- Pd3H2 (space group R-3c), spin-orbit: if heavy: anisotropic Eliashberg theory in r2SCAN superconducting temperature by anisotropic Eliashberg theory in r2SCAN, with any correction for spin-orbit coupling 0.8 K
- Ni2ZnIn (space group Fm-3m), spin-orbit: if heavy: anisotropic Eliashberg theory in r2SCAN superconducting temperature by anisotropic Eliashberg theory in r2SCAN, with any correction for spin-orbit coupling 0.3 K